Computed values

1. BN in the cubic F-43m structure with 6.25% of the B atoms replaced by Zn (5.3×10²¹ cm⁻³), ordered neutral dopants, r2SCAN lattice parameters of the pristine host, site symmetry -43m: r²SCAN (remark: not checked against measurements) average Zn nearest-neighbor distance 1.808 Å, displacement of the Zn atom from its ideal lattice site 0.00 Å, average nearest-neighbor distance of the replaced atom in the undoped crystal 1.563 Å